low-density a-InGaZnO4 model with ρ = 5.53 g·cm⁻³, In atom (neighbours O at 2.04, 2.05, 2.06, 2.15 and 2.62 Å; nearest metal In at 3.15 Å; 2.63 Å from the defect) at interstitial H (charge +1; as a hydroxyl; nearest metals Zn at 2.3 Å, Ga at 2.5 Å, In at 2.6 Å, Zn at 2.8 Å and In at 2.9 Å); LAK on r2SCAN geometries (remark: such values missed their lab check, which had only other elements; a learned potential made the glass; the sign means little, as η is near 1); quadrupole coupling C_Q of ¹¹⁵In: 257 MHz; field-gradient asymmetry η: 0.91